## VCN2F (Cmcm, orthorhombic)
r²SCAN+rVV10 results
exfoliation energy (E_exf): 39.8 meV Å⁻²
E_exfoliation: 89 meV per atom
ionisation energy I of the free-standing layer: 6.02 eV
monolayer EA: 5.29 eV

## La2TeI2 (R-3m, rhombohedral)
r²SCAN+rVV10 results
exfoliation energy (E_exf): 13.0 meV Å⁻²
E_exfoliation: 46 meV per atom
monolayer density of states at the Fermi level: 0.50 per eV per atom
monolayer work function: 3.79 eV
monolayer thickness between outermost atomic centers: 7.61 angstrom

## CrPoBr (P3m1, trigonal)
r²SCAN+rVV10 results
exfoliation energy (E_exf): 16.0 meV Å⁻²
E_exfoliation: 68 meV per atom
electrostatic potential step across the monolayer: 0.28 eV

## AlSe2 (C2/m, monoclinic)
r²SCAN+rVV10 results
exfoliation energy (E_exf): 16.2 meV Å⁻²
E_exfoliation: 69 meV per atom
ionisation energy I of the free-standing layer: 5.55 eV
monolayer EA: 4.16 eV

## Sn2CdO2BrCl (Cm, monoclinic)
r²SCAN+rVV10 results
exfoliation energy (E_exf): 17.0 meV Å⁻²
E_exfoliation: 56 meV per atom
electrostatic potential step across the monolayer: 0.02 eV

## Ce(HPO3)2 (P-3m1)
r²SCAN+rVV10 results
exfoliation energy (E_exf): 16.6 meV Å⁻²
E_exfoliation: 43 meV per atom
ionisation energy I of the free-standing layer: 7.03 eV
monolayer EA: 5.30 eV
monolayer thickness between outermost atomic centers: 6.21 angstrom

## Nb4CuC2S4 (P3m1, trigonal)
r²SCAN+rVV10 results
exfoliation energy (E_exf): 25.9 meV Å⁻²
E_exfoliation: 22 meV per atom
exfoliation energy relative to a lower-energy bulk stacking: 26.2 meV Å⁻²
monolayer density of states at the Fermi level: 0.29 per eV per atom
electrostatic potential step across the monolayer: 0.01 eV

## CoV2S6 (C2/m)
r²SCAN+rVV10 results
exfoliation energy (E_exf): 24.2 meV Å⁻²
E_exfoliation: 72 meV per atom
monolayer density of states at the Fermi level: 0.13 per eV per atom
monolayer work function: 6.00 eV
monolayer total magnetic moment: 0.67 μB per formula unit

## NbTl2RbO4 (Pmn2_1, orthorhombic)
r²SCAN+rVV10 results
exfoliation energy (E_exf): 14.4 meV Å⁻²
E_exfoliation: 43 meV per atom
exfoliation energy relative to a lower-energy bulk stacking: 15.6 meV Å⁻²
ionisation energy I of the free-standing layer: 5.28 eV

## V3NbTe8 (Cm, monoclinic)
r²SCAN+rVV10 results
exfoliation energy (E_exf): 20.8 meV Å⁻²
E_exfoliation: 80 meV per atom
exfoliation energy relative to a lower-energy bulk stacking: 21.3 meV Å⁻²
monolayer density of states at the Fermi level: 0.28 per eV per atom
band overlap energy of an isolated layer: 0.10 eV

## MnCo2Te3 (P2_1/m, monoclinic)
r²SCAN+rVV10 results
exfoliation energy (E_exf): 21.5 meV Å⁻²
E_exfoliation: 74 meV per atom
monolayer density of states at the Fermi level: 0.40 per eV per atom
monolayer work function: 4.72 eV
monolayer total magnetic moment: 0.58 μB per formula unit

## C7H14ClN10O6Pr (P-1)
r²SCAN+rVV10 results
remark: 4f levels left out
exfoliation energy (E_exf): 33.5 meV Å⁻²
E_exfoliation: 38 meV per atom
rigid-layer exfoliation energy: 44.4 meV Å⁻²
ionisation energy I of the free-standing layer: 6.43 eV

## PtNiS4 (P2/m, monoclinic)
r²SCAN+rVV10 results
exfoliation energy (E_exf): 20.0 meV Å⁻²
E_exfoliation: 68 meV per atom
exfoliation energy relative to a lower-energy bulk stacking: 21.5 meV Å⁻²

## Ta2W2O11 (R-3m)
r²SCAN+rVV10 results
exfoliation energy (E_exf): 37.1 meV Å⁻²
E_exfoliation: 68 meV per atom
ionisation energy I of the free-standing layer: 9.26 eV

## NiTeSe4 (C2/m)
r²SCAN+rVV10 results
exfoliation energy (E_exf): 23.5 meV Å⁻²
E_exfoliation: 95 meV per atom
monolayer work function: 5.15 eV
monolayer thickness between outermost atomic centers: 3.16 angstrom
repeat distance per layer in the bulk: 5.63 angstrom

## CmHAt2 (P6_3/mmc, hexagonal)
r²SCAN+rVV10 results
exfoliation energy (E_exf): 16.5 meV Å⁻²
E_exfoliation: 60 meV per atom
ionisation energy I of the free-standing layer: 5.83 eV

## TaCrS4 (P2/m, monoclinic)
r²SCAN+rVV10 results
exfoliation energy (E_exf): 19.3 meV Å⁻²
E_exfoliation: 65 meV per atom
exfoliation energy relative to a lower-energy bulk stacking: 21.1 meV Å⁻²

## CuSr2O2Br2 (I4/mmm, tetragonal)
r²SCAN+rVV10 results
exfoliation energy (E_exf): 19.6 meV Å⁻²
E_exfoliation: 44 meV per atom
ionisation energy I of the free-standing layer: 6.01 eV
monolayer EA: 5.45 eV

## Mn2NiO6 (C2/m, monoclinic)
r²SCAN+U+rVV10 results
exfoliation energy (E_exf): 21.7 meV Å⁻²
E_exfoliation: 50 meV per atom
ionisation energy I of the free-standing layer: 8.93 eV
monolayer EA: 6.81 eV

## AlPoCl (Pnnm)
r²SCAN+rVV10 results
exfoliation energy (E_exf): 14.5 meV Å⁻²
E_exfoliation: 61 meV per atom
ionisation energy I of the free-standing layer: 6.32 eV

## C8H10FeO4 (P-1, triclinic)
r²SCAN+rVV10 results
exfoliation energy (E_exf): 9.7 meV Å⁻²
E_exfoliation: 7 meV per atom
ionisation energy I of the free-standing layer: 3.24 eV
monolayer EA: 2.56 eV

## Sn2GeI6 (P-31m, trigonal)
r²SCAN+rVV10 results
exfoliation energy (E_exf): 12.2 meV Å⁻²
E_exfoliation: 68 meV per atom
ionisation energy I of the free-standing layer: 5.94 eV

## Te2Se (P63mc)
r²SCAN+rVV10 results
exfoliation energy (E_exf): 21.4 meV Å⁻²
E_exfoliation: 102 meV per atom
electrostatic potential step across the monolayer: 0.61 eV
monolayer thickness between outermost atomic centers: 3.46 angstrom

## TiCl3 (C2/c, monoclinic)
r²SCAN+U+rVV10 results
exfoliation energy (E_exf): 11.9 meV Å⁻²
E_exfoliation: 49 meV per atom
ionisation energy I of the free-standing layer: 6.64 eV
monolayer EA: 4.85 eV

## OsBr2Cl6 (P2_1/c, monoclinic)
r²SCAN+rVV10 results
exfoliation energy (E_exf): 10.2 meV Å⁻²
E_exfoliation: 48 meV per atom
exfoliation energy relative to a lower-energy bulk stacking: 12.3 meV Å⁻²
ionisation energy I of the free-standing layer: 6.72 eV

## ScLiP2S6 (P-31c, trigonal)
r²SCAN+rVV10 results
exfoliation energy (E_exf): 15.3 meV Å⁻²
E_exfoliation: 49 meV per atom
ionisation energy I of the free-standing layer: 7.09 eV
monolayer EA: 4.55 eV
monolayer thickness between outermost atomic centers: 3.26 angstrom

## Hf3TiS8 (R-3m)
r²SCAN+rVV10 results
exfoliation energy (E_exf): 16.6 meV Å⁻²
E_exfoliation: 61 meV per atom
exfoliation energy relative to a lower-energy bulk stacking: 18.7 meV Å⁻²
ionisation energy I of the free-standing layer: 6.57 eV